{"compound": "OH-terminated α-cristobalite SiO2(101) with 4.9 single Si-OH groups per nm²", "system": "band of the symmetric Si-Cl stretch of Cl bonded to Si (one mode per cell) at the reacting site after the step O-SiMe3* + SiCl4 → O-SiCl3* + SiMe3Cl (earlier: SiMe3(NMe2) binds at O-H and loses NMe2 as HNMe2), simulation cell of 1.6 nm²", "method": "rev-vdW-DF2", "remark": "the product may have lower forms", "average length of the bonds undergoing the stretching vibration [Å]": 2.040}
{"compound": "β-Si3N4(0001) with 6.0 NH2/nm² and 6.0 NH/nm²", "system": "band of the C-H stretch of CH bonded to two C (5 modes per cell) at the reacting site after the step N-H* + SiPh(OMe)3 → N-SiPh(OMe)2* + MeOH, simulation cell of 1.5 nm²", "method": "r²SCAN+rVV10", "remark": "the product may have lower forms", "average length of the bonds undergoing the stretching vibration [Å]": 1.086, "Cartesian interatomic force constant along the bond [eV/Å²]": 31.8}